Calculated properties

* amorphous Al2O3 surface at a coverage of 7.2 OH per nm², C atom (bonded to 3 H and N) of intact adsorbed MeNH2, coverage 0.90 × 10¹⁴ cm⁻²: r²SCAN+rVV10 (remark: one small patch, and a learned potential made the glass; the surface is metastable, as it has a lower form) bond length C-H 1.09 Å, bond length C-N 1.48 Å, height above the adsorbate-free surface's top heavy atom 0.6 Å
* the reaction CH2OH* → HCHO* + H* on N/Ti-terminated TiN(100): harmonic transition-state theory on r²SCAN+rVV10//rev-vdW-DF2 (remark: the same calculation in rev-vdW-DF2 missed its lab check on barriers) log10 of the forward rate constant in s⁻¹ (200 °C) 6.7, log10 of the forward rate constant in s⁻¹ (300 °C) 7.7, log10 of the forward rate constant in s⁻¹ (400 °C) 8.4, log10 of the backward rate constant in s⁻¹ (300 °C, per site at unit coverages) 5.8
* clean (0001) surface of ruthenium, (2,4-dimethylpentadienyl)(ethylcyclopentadienyl)ruthenium adsorbed on a full inhibitor layer of acetylacetone (enol) (bound by Hacac → C5H7O2* + ½ H2; 2.5 per nm²), less one molecule per cell,, 1.57 nm² periodic slab model: optB88-vdW//r²SCAN+rVV10 (remark: not checked against measurements) molecular adsorption energy (negative if bound) -1.17 eV
* Al in Fm-3m, Hf on Al's site: r²SCAN + defect scattering theory residual resistivity in the dilute limit 6.09 μΩ cm per at.%
* 4H-SiC, point defect Zr_{Si}, at the 2a Wyckoff position, CN = 4 (C), d_avg = 1.88 Å, growth conditions most favourable for incorporation, Δμ(Zr) = -2.01 eV, Δμ(Si) = -0.59 eV, zero = pure element: r²SCAN with HSE06 band edges (remark: not checked against measurements) formation energy with Fermi level at valence band top (charge 0) 3.27 eV, formation energy with Fermi level in mid gap 3.27 eV
* Si(111):F with one F per top Si, etch step (*Si)3SiF + Cl(g) → (*Si)2SiClF + *Si• (Cl• breaking the Si-Si back bond), in-plane supercell area: 1.15 nm2: HSE06-D3(BJ)//r²SCAN+rVV10 (remark: not checked against measurements; without the halogen atom's spin-orbit coupling) reaction energy (from the separated reactants to the product) -1.46 eV, reaction energy (from the separated reactants to the product, at the best site found) -1.55 eV
* gas-phase reaction HCl + SiH(NH2)3 → H2 + SiCl(NH2)3, second reactant: a molecular model of a hydride on nitride; surface modeled: silicon nitride: ωB97X-D3(BJ) activation entropy at 298 K and 1 bar (from separated reactants, singlet path) -151.5 J/(mol K), zero-point contribution to the activation enthalpy (from separated reactants, singlet path) 6.1 kJ/mol
* amorphous oxide with a metal composition of In:Ga:Zn = 4:2:3, Ga atom (with a share of the trapped electrons; neighbours O at 1.87, 1.90 and 1.97 Å; nearest metal In at 2.65 Å; 1.51 Å from the defect) at an O vacancy (charge 0; the missing O was bonded to 1 In and 2 Ga; nearest metals Ga at 1.5 Å, In at 1.7 Å, Ga at 2.9 Å, In at 3.0 Å and Zn at 3.2 Å): HSE06 ΔSCF on r²SCAN geometries (remark: not checked against measurements; a learned potential made the glass) core-level Ga 2p binding-energy shift (relative to its element's mean in the defect-free film) -0.41 eV